DFT results

| Crystal | Space group | System | Functional | Result |
|---|---|---|---|---|
| In<sub>3</sub>Ba<sub>2</sub>SrAsSb<sub>2</sub> | Amm2 | in the unit cell of Na<sub>3</sub>Ba<sub>2</sub>SrAsSb<sub>2</sub> | SCAN | electronic DOS in a window of about ±0.2 eV centered on the Fermi energy 0.407 states/eV per atom |
| Hf<sub>4</sub>CrN<sub>5</sub> | R-3m | - | rev-vdW-DF2 | electronic DOS in a window of about ±0.2 eV centered on the Fermi energy 0.299 states/eV per atom; spin polarization ratio near the Fermi energy -22.48 %; maximum local spin moment 2.090 Bohr magnetons |
| Mn<sub>7</sub>Ge | Fm-3m | - | AM05 | electronic DOS in a window of about ±0.2 eV centered on the Fermi energy 1.490 states/eV per atom; spin polarization ratio near the Fermi energy -19.32 %; maximum local spin moment 3.385 Bohr magnetons |
| MnRu<sub>3</sub>Ga<sub>4</sub> | P4/mmm | - | HSE06 | electronic DOS in a window of about ±0.2 eV centered on the Fermi energy 0.233 states/eV per atom; spin polarization ratio near the Fermi energy -1.73 %; maximum local spin moment 4.285 Bohr magnetons |
| V<sub>5</sub>W<sub>2</sub>Cr | I4/mmm | external pressure of 3 GPa | rMS-RPBEl | electronic DOS in a window of about ±0.2 eV centered on the Fermi energy 1.111 states/eV per atom |
| SrPd<sub>2</sub>B<sub>2</sub> | Fddd | - | PBEsol | electronic DOS in a window of about ±0.2 eV centered on the Fermi energy 0.442 states/eV per atom |
| Sc2Cu2In | P4/mbm | - | LDA | electronic DOS in a window of about ±0.2 eV centered on the Fermi energy 0.660 states/eV per atom |
| SrCaN<sub>4</sub> | C2 | - | PBEsol | electronic DOS in a window of about ±0.2 eV centered on the Fermi energy 0.427 states/eV per atom; Voigt–Reuss–Hill shear modulus 34.32 GPa; Hill Young's modulus E<sub>H</sub> 88.50 GPa; ν<sub>H</sub> 0.289; v<sub>L</sub> (polycrystal) 5.576 km s⁻¹; shear sound speed (polycrystalline) 3.035 km s⁻¹ |